DFT results

crystal; space group; theory; heat of formation [eV per atom]
WMoO6; P4/mmm; DFT (PBE); -2.0
ordered W0.25Mo0.75Te2; Imm2, #44; DFT-LDA; -0.2
Ni2Pd4Ge2Si; Pm, #6; DFT (PBE); -0.5
B2NP; R3m, #160; DFT (PBEsol); -0.4
ScBN2; Amm2, #38; rev-vdW-DF2; -0.9
Li2Mn3NbO8; C2/m, #12; vdW-DF; -2.3
YC6; Pm-3m, #221; WC; 2.0
Cs2LiTe3; Cmcm; PET-OMat-S (machine-learned potential); -0.8